DFT results

| Formula | Symmetry | System | Method | Remark | Result |
|---|---|---|---|---|---|
| Ge5Si3 | Pm | +3.6% biaxial strain in the (001) plane | r²SCAN | doubtful: the gap is so narrow that the bands may be crossed or inverted | calculated smallest direct gap 0.235 eV |
| GaK₂O₄Sc | P2/m | - | HISS+SOC | - | calculated smallest direct gap 6.069 eV; shear modulus (Hill average) 68.03 GPa; Young's modulus (Hill average) 172.2 GPa; Poisson's ratio (Hill average) 0.266; longitudinal speed of sound in a polycrystal 7.132 km/s; transverse speed of sound in a polycrystal 4.027 km/s |